DFT results

Calculations on the protolysis of V(N(CH3)2)4 by CH3OH in the gas phase, giving V(N(CH3)2)3(CH3O) and HN(CH3)2 with ωB97X-D3(BJ) yield a new V–O bond length in the first product of 1.80 Å, a Mayer bond order between the newly bonded V and O atoms in the first product of 0.97, a V Hirshfeld charge (first product) of 0.46 e, a distance between the newly bonded H and N atoms in the second product of 1.01 Å and a BO_Mayer(H–N) of the new bond in product 2 of 0.98. With DFT-r2SCAN, we obtain for the substitutional-interstitial V-O pair (V on the Cu site) in cubic Cu (Fm-3m, no. 225) (108 atoms in the defect-free supercell) a V–O distance in the lowest-energy configuration found of 1.80 Å.